| Formula | Symmetry | Theory | Volume at 300 K with vibrations by r2SCAN+U [Å³ per atom] |
|---|---|---|---|
| GaTiSbO6 | No. 102 | r²SCAN+U, at 300 K with vibrations | 10.77 |
| Zn2BeFeSi2O8 | No. 146 | r²SCAN+U, at 300 K with vibrations | 11.57 |
| Ag4NiCo2MnO8 | No. 10 | r²SCAN+U, at 300 K with vibrations | 11.49 |
| nickel dioxide (NiO2) | No. 227 | r²SCAN+U, at 300 K with vibrations | 10.11 |
| lithium vanadium oxide (Li2VO3) | No. 12 | r²SCAN+U, at 300 K with vibrations | 8.75 |
| BaMoO3 | P4/mmm | r²SCAN+U, at 300 K with vibrations | 13.75 |